r²SCAN+rVV10 gives K7Ti8Te16(0001) surface in R-3m, rhombohedral a work function of 1.13 eV. r2SCAN predicts that Sc2ZrO(0 2 1) surface in Cmmm, orthorhombic has a work function of 3.17 eV.